First-principles data

| Crystal | Case | Theory | Remark | Energy change on moving the solute from a substitutional site in bulk Ru to the most stable segregation site [eV] |
|---|---|---|---|---|
| Mg atom at the [11̄00]-axis symmetric tilt grain boundary on the (112̄4) plane of hcp Ru | one solute atom per 0.65 nm² | r2SCAN meta-GGA | this method missed its lab check | -1.04 |